Computed values

Fd-3m germanium host with cadmium impurities at 3.12% occupancy of the Ge site (1.4×10²¹ cm⁻³), periodic array of neutral dopants, at the undoped r2SCAN lattice, no spin-orbit coupling, conduction band edge taken at L / TASK on r²SCAN geometries (remark: the same calculation in HSE06 missed its lab check) / optical band gap widening of the undoped host with the same number of holes in the rigid-band model 1.384 eV / optical effective mass of the undoped host at the same hole concentration in the rigid-band approximation 0.341 m0 / unscreened plasma energy Ep for an equal density of holes in the frozen band structure of the undoped crystal 3.32 eV
F-43m InSb containing 4.5×10²⁰ cm⁻³ of Te_Sb defects (3.12% of Sb sites), periodic array of neutral dopants, at the undoped r2SCAN+rVV10 lattice, no spin-orbit coupling / r²SCAN (remark: the same calculation in HSE06 missed its lab check; the sampled k-points may miss some valleys) / optical bandgap increase of the undoped host with as many excess electrons in a homogeneous neutralizing background 1.009 eV / m*_opt (undoped host + jellium, same electron concentration) 0.180 m0 / intraband plasma frequency of the pure host at equal electron doping with a homogeneous neutralizing background 1.86 eV
F-43m InSb containing 9.0×10²⁰ cm⁻³ of C_Sb defects (6.25% of Sb sites), periodic array of neutral dopants, at the undoped r2SCAN+rVV10 lattice, no spin-orbit coupling / HSE06 on r²SCAN geometries (remark: this method missed its lab check) / optical band gap widening of the undoped host with the same number of holes in the rigid-band model 0.608 eV / optical effective mass of the undoped host at the same hole concentration in the rigid-band approximation 0.393 m0 / unscreened plasma energy Ep for an equal density of holes in the frozen band structure of the undoped crystal 1.78 eV
GaN (P63mc) with Hf on 1.39% of the Ga sites (6.1×10²⁰ cm⁻³), periodic array of neutral dopants, at the undoped r2SCAN lattice, no spin-orbit coupling / r²SCAN (remark: the same calculation in HSE06 missed its lab check) / BM shift (undoped host, RBA, same electron density n) 1.088 eV / electron optical mass (pristine host, rigid-band model, same carrier concentration) 0.370 m0 / unscreened ħω_p (undoped host, rigid bands, same electron concentration) 1.51 eV
γ-InSe:Si (R3m) with 6.25% of In replaced by Si (1.1 × 10^21 cm^-3), bulk layered crystal, periodic array of neutral dopants, site beside 3 Se and 1 In (in its layer's upper half, along z), at the undoped r2SCAN+rVV10 lattice, site symmetry 3m, no spin-orbit coupling / HSE06 on r²SCAN+rVV10 geometries (remark: this method missed its lab check; another form is close in energy, and other methods may prefer it; the sampled k-points may miss some valleys) / optical bandgap increase of the undoped host with as many excess electrons in a homogeneous neutralizing background 0.990 eV / m*_opt (undoped host + jellium, same electron concentration) 0.381 m0 / intraband plasma frequency of the pure host at equal electron doping with a homogeneous neutralizing background 1.96 eV
GaAlAs2 in the P-4m2 structure with 1.56% substitution of As by C (3.4×10²⁰ cm⁻³), ordered alloy, periodic array of neutral dopants, at the undoped r2SCAN lattice, no spin-orbit coupling / LAK on r²SCAN geometries (remark: the same calculation in HSE06 missed its lab check) / shift of the absorption edge to higher energy 0.081 eV / hole conductivity effective mass 0.492 m0 / unscreened free-carrier plasma energy 0.979 eV
wurtzite-phase CdS (P6_3mc) with an Al concentration of 5.5×10²⁰ cm⁻³ (2.78% of the Cd sites), periodic array of neutral dopants, at the undoped r2SCAN+rVV10 lattice, no spin-orbit coupling / HSE06 on r²SCAN geometries (remark: this method missed its lab check) / BM shift (undoped host, RBA, same electron density n) 1.106 eV / electron optical mass (pristine host, rigid-band model, same carrier concentration) 0.358 m0 / unscreened ħω_p (undoped host, rigid bands, same electron concentration) 1.46 eV
F-43m InSb containing 2.3×10²⁰ cm⁻³ of Zn_In defects (1.56% of In sites), periodic array of neutral dopants, at the undoped r2SCAN+rVV10 lattice, no spin-orbit coupling / LAK on r²SCAN geometries (remark: the same calculation in HSE06 missed its lab check) / shift of the absorption edge to higher energy 0.261 eV / hole conductivity effective mass 0.374 m0 / unscreened free-carrier plasma energy 0.911 eV
In2O3 (Ia-3) with Se on 6.25% of the In sites (1.9×10²¹ cm⁻³), periodic array of neutral dopants, site beside 6 O, at the undoped r2SCAN lattice, site symmetry 1, no spin-orbit coupling / HSE06 on r²SCAN geometries (remark: this method missed its lab check; another form is close in energy, and other methods may prefer it) / BM shift (undoped host, RBA, same electron density n) 1.735 eV / electron optical mass (pristine host, rigid-band model, same carrier concentration) 0.440 m0 / unscreened ħω_p (undoped host, rigid bands, same electron concentration) 2.45 eV
F-43m InSb containing 4.5×10²⁰ cm⁻³ of Hg_In defects (3.12% of In sites), periodic array of neutral dopants, at the undoped r2SCAN+rVV10 lattice, no spin-orbit coupling / TASK on r²SCAN geometries (remark: the same calculation in HSE06 missed its lab check) / shift of the absorption edge to higher energy 0.334 eV / hole conductivity effective mass 0.361 m0 / unscreened free-carrier plasma energy 1.31 eV
GaSb (F-43m) with Mg on 6.25% of the Ga sites (1.1×10²¹ cm⁻³), periodic array of neutral dopants, at the undoped r2SCAN+rVV10 lattice, no spin-orbit coupling / HSE06 on r²SCAN geometries (remark: this method missed its lab check) / optical band gap widening of the undoped host with the same number of holes in the rigid-band model 0.694 eV / optical effective mass of the undoped host at the same hole concentration in the rigid-band approximation 0.349 m0 / unscreened plasma energy Ep for an equal density of holes in the frozen band structure of the undoped crystal 2.08 eV
F-43m InP containing 6.1×10²⁰ cm⁻³ of Ca_In defects (3.12% of In sites), periodic array of neutral dopants, at the undoped r2SCAN+rVV10 lattice, no spin-orbit coupling / TASK on r²SCAN geometries (remark: the same calculation in HSE06 missed its lab check) / shift of the absorption edge to higher energy 0.346 eV / hole conductivity effective mass 0.604 m0 / unscreened free-carrier plasma energy 1.18 eV
GaSb (F-43m) with S on 3.12% of the Sb sites (5.5×10²⁰ cm⁻³), periodic array of neutral dopants, at the undoped r2SCAN+rVV10 lattice, no spin-orbit coupling / LAK on r²SCAN geometries (remark: the same calculation in HSE06 missed its lab check; the sampled k-points may miss some valleys) / optical bandgap increase of the undoped host with as many excess electrons in a homogeneous neutralizing background 0.494 eV / m*_opt (undoped host + jellium, same electron concentration) 0.178 m0 / intraband plasma frequency of the pure host at equal electron doping with a homogeneous neutralizing background 2.06 eV